- K₂SnBr₆ [P2₁, no. 4]: r2SCAN+rVV10 V/N 33 A^3/atom
- Ca₂CrVO₆ [P2₁/c, no. 14]: r2SCAN+U max. AM spin splitting 0.08 eV, average altermagnetic spin splitting 0.015 eV, E(lowest non-altermagnetic order) − E(lowest altermagnetic order) 2.5 meV per magnetic atom